DFT results

We ran HSE06 on KAgRe2O8 (potassium silver rhenium oxide) (C2/m) and found that its computed energy gap is 4.14 eV.
When MgSc2Se3 (Immm) is calculated with r2SCAN, the imaginary dielectric function ε_2 (interband only) at 3 eV is 0.73 and the imaginary dielectric function ε_2 (interband only) at 5 eV is 7.1.
When C26H30N12O8 (P-1) is calculated with r²SCAN+rVV10, the cell volume per atom is 8.9 A^3/atom.
When LaMgMnGe2 (lanthanum magnesium manganese germanide) (I-4m2) is calculated with r2SCAN, the Ge-site V_zz is 10.4 ×10²¹ V/m², the EFG asymmetry parameter η at the Ge site is 0.07, the Ge quadrupolar coupling constant C_Q (absolute value) is 49.3 MHz and the Ge NQR frequency ν_NQR (highest line) is 8.22 MHz.
When the Sc-Hf-Ru compound Sc4HfRu (P4/mmm) is calculated with r2SCAN, the spectral width of the indefinite-permittivity range is 0.00 eV and the average interband ε₂ between 800 and 2500 nm is 41.
When PuZrF6 (plutonium zirconium fluoride) (Fm-3m) is calculated with r2SCAN, the net magnetization is 0.75 μ_B/atom.
We ran HSE06 on Li2AgZrF8 (lithium silver zirconium fluoride) (I-4) and found that its computed minimum direct band gap is 2.70 eV.
When W2MoTe2Se4 (P3m1) is calculated with r²SCAN shifted to the HSE06 gap + SOC, the long-wavelength index of refraction is 3.63, the ion-clamped dielectric constant is 13.2, the 589 nm refractive index is 4.23, the optical birefringence (λ → ∞) is 0.822, the optical birefringence at 589 nm is 1.192 and the photon energy at which the direct absorption coefficient reaches 1 μm⁻¹ is 1.32 eV.
We ran r2SCAN on the Sc-Au compound Sc2Au17 (R-3m) and found that its number of electrons in occupied 3d states per Sc atom is 1.7, its occupied Sc 3d band centre relative to E_F is -2.25 eV, its number of electrons in occupied 5d states per Au atom is 9.7 and its occupied Au 5d band centre relative to E_F is -4.40 eV.
When Ba2RuIr3O12 (barium ruthenium iridium oxide) (Cm) is calculated with r2SCAN, the number of electrons in occupied 5p states per Ba atom is 5.9, the occupied Ba 5p band centre relative to E_F is -12.46 eV, the number of electrons in occupied 4d states per Ru atom is 5.5, the occupied Ru 4d band centre relative to E_F is -4.57 eV, the number of electrons in occupied 5d states per Ir atom is 6.3 and the occupied Ir 5d band centre relative to E_F is -4.24 eV.
When the La-Pd-Ga compound La3Pd4Ga7 (C2/m) is calculated with r2SCAN, the average La Bader charge is 1.49 e, the average Pd Bader charge is -1.00 e and the average Ga Bader charge is -0.07 e.
When Rb2TlFeO4 (rubidium thallium iron oxide) (I-4) is calculated with HSE06, the largest sphere-integrated Fe moment magnitude is 3.79 μ_B and the largest sphere-integrated O moment magnitude is 0.13 μ_B.